Task: estimate the RPBE result for B segregated at the Σ3 (111)[1-10] symmetric tilt grain boundary in fcc Cu (one segregated atom for every 0.66 nm² of boundary) (remark: the same calculation in r2SCAN missed its lab check).
Answer: segregation energy from an interstitial site in bulk Cu (negative if bound) (most stable site) 0.01 eV

Q: What does RPBE give for O at the Cu/TiN coincidence phase boundary with (111) planes facing each other and Ti-terminated TiN (area per solute 0.66 nm², supercell with 4:3 surface cells, rotation angle 30°, in-plane strains in TiN of -2.4% and -2.4%) (remark: not checked against measurements; an idealized interface, with no sites tried inside the TiN)?
A: The segregation energy from an interstitial site in bulk Cu (negative if bound) (most stable site) is -2.86 eV.

Q: What does DFT-PBEsol give for hydrogen at the coincidence-lattice interface of copper (111) with the nitrogen-terminated (0001) face of WC-type TaN (area per solute 0.66 nm², supercell with 4:3 surface cells, rotation angle 30°, in-plane strains in TaN of -0.6% and -0.6%) (remark: not checked against measurements; an idealized interface, with no sites tried inside the TaN)?
A: The segregation energy from an interstitial site in bulk Cu (negative if bound) (most stable site) is 0.06 eV.